Calculated properties

Crystal; Space group; System; Functional; Density of states N(E) averaged over approximately E_F ± 0.4 eV [states/eV per atom]
HfZrTaNbSe8; P2/m, #10; 1 + 1 superlattice; rev-vdW-DF2; 0.434